First-principles data

Ti$_{2}$Ni (No. 140), (101)-oriented surface, film thickness 13.2 Å
functional: DFT-HSE06
remark: doubtful: it includes the strain energy of another functional's geometry
surface energy: 2.1 J/m²

CdSn$_{2}$I$_{6}$ (No. 12)
functional: HSE06+D3
mean spacing of the layers: 7.191 Å